{"formula": "ZrMoN2", "sg": "Pnma", "xc": "r²SCAN", "Zr 4d projected DOS at the Fermi level (states/eV per Zr atom)": 0.27, "Mo 4d projected DOS at the Fermi level (states/eV per Mo atom)": 0.60, "N 2p projected DOS at the Fermi level (states/eV per N atom)": 0.11}
{"formula": "V3Cr8Al", "sg": "P3m1", "xc": "r²SCAN", "ε_2 at 3 eV excluding the intraband (Drude) term": 29, "ε_2 at 5 eV excluding the intraband (Drude) term": 8.9}
{"formula": "ZrInAl2", "sg": "P4/mmm", "xc": "r²SCAN", "ε_2 at 3 eV excluding the intraband (Drude) term": 18, "ε_2 at 5 eV excluding the intraband (Drude) term": 14}
{"formula": "Pb2AcPaS6", "sg": "R3", "xc": "r2SCAN+rVV10", "formation energy per atom [eV/atom]": -1.48}